First-principles data

PBEsol+SOC predicts that KZn4P2As in P4/mmm (at the lattice parameters of RbZn4P2As) has a lowest optical phonon at the zone centre (negative if imaginary) of -45.41 cm⁻¹.
PET-OMat-S (machine-learned potential) predicts that the zinc platinum arsenide ZnPtAs in F-43m (at the lattice parameters of MgPtAs) has a lowest optical phonon at the zone centre (negative if imaginary) of 110.5 cm⁻¹.
PET-OMat-S+D3(BJ) (machine-learned potential) predicts that GeSiO4 in I4_1md (-1% [110] uniaxial strain) has a volume of 8.7 Å³ per atom.
PBEsol gives BeMn4Se2Te3 in Cm (remark: not the ground state; without LO-TO splitting) a top optical phonon of 463 cm⁻¹.
GAM predicts that intermetallic NbPd3Zn2 in P4/mmm has an energy of formation of -0.44 eV per atom.
SCAN gives Li2TeI4Br2 in C2 (remark: doubtful: it includes the strain energy of another functional's geometry) an energy of formation of -0.97 eV per atom.
PBEsol predicts that tetragonal barium dioxide in I4/mmm (biaxially strained by -4.5% in the (110) plane, cell otherwise fixed) has a calculated smallest direct gap of 1.992 eV.
PBEsol+DMFT gives the barium cobalt gold nitride Ba2CoAuN in P4/mmm a largest lasting moment of a d shell in the paramagnet of 1.193 μB, a largest instantaneous moment of a d shell of 1.845 μB and a mass enhancement of the quasiparticles of 3.103.
PBEsol+D3 predicts that CdMg2SeTe2 in C222 (on the lattice of CdMg2STe2) has a calculated smallest direct gap of 0.856 eV.
HSE06 predicts that inverse Heusler Mn2CoSi in F-43m has a density of states within about 0.2 eV of the Fermi level of 0.130 states/eV per atom, a spin polarisation near the Fermi level of 99.32 % and a largest spin moment on one atom of 3.946 μB.
SevenNet-0 (machine-learned potential) predicts that the magnesium lutetium oxide MgLu2O4 in Cmce has a volume of 12.3 Å³ per atom.
rev-vdW-DF2 gives the titanium tantalum germanide TiTaGe in I4/mmm a density of states within about 0.2 eV of the Fermi level of 0.574 states/eV per atom.